Q: What does r²SCAN give for Sc5Ag4Zn (110) in P4/mmm (4.8 Å thick film)?
A: The density of states within about 0.2 eV of the Fermi level is 1.192 states/eV per atom.

Q: What does r²SCAN give for a neutral vacant Cd site (Va_{Cd}) (site 3 of 5) in Cd5Zn2S7 in Cm (28-atom supercell)?
A: The mean outward shift of the defect site's first shell of neighbours is -0.155 Å and the largest shift of a host atom is 0.196 Å.

Q: What does r²SCAN give for Zn-site Li (Li_{Zn}) in PdCuZnAl in P4mm (substitution level 1/8)?
A: The substitution energy is -0.16 eV.

Task: estimate the GGA-PBEsol result for Ni substituting for Cu (site 2 of 2) in kesterite Cu2ZnGeS4 in I-4 (12.5% Ni).
Answer: calculated gap between filled and empty levels 0.000 eV

Task: estimate the rev-vdW-DF2 result for a neutral S-on-Se antisite (S_{Se}) (site 1 of 3) in PtSSe in P3m1 (36-atom supercell).
Answer: density of states within about 0.4 eV of the Fermi level 0.214 states/eV per atom

Task: estimate the r2SCAN+rVV10 result for Zn2MnNbO6 in P1.
Answer: volume 10.6 Å³/atom

Task: estimate the r2SCAN+rVV10 result for RbAgC2 (110) in P4/mmm (18.9 Å thick film).
Answer: surface energy 0.23 J/m2

Q: What does HSE06 give for As substituting for Se (site 2 of 3) in Cd2Zn4S3Se3 in Pmm2 (1 in 6)?
A: The substitution energy is 2.45 eV.

Q: What does HISS give for Au2SnBi (11-20) in P-6m2 (4.5 Å thick film) (remark: doubtful)?
A: The work function is 4.34 eV.

Q: What does PET-OMat-S (machine-learned potential) give for Ga-site Si (Si_{Ga}) in ordered ZrPtGa0.5Al0.5 in P-6m2 (substitution level 1/6)?
A: The substitution energy is -0.05 eV.

Q: What does r²SCAN give for a neutral O interstitial defect (O_{i}) in Pd2AuSn in P4/mmm (32-atom supercell, elemental reference states)?
A: The formation energy is -0.29 eV.

Task: estimate the r2SCAN+SOC result for a neutral Ti-on-Nb antisite (Ti_{Nb}) (next to 2 Cu, 8 Nb and 4 Ti) in TiNb2Cu in P4mm (32-atom supercell, elemental reference states) (remark: doubtful: it includes the strain energy of another functional's geometry).
Answer: formation energy 0.16 eV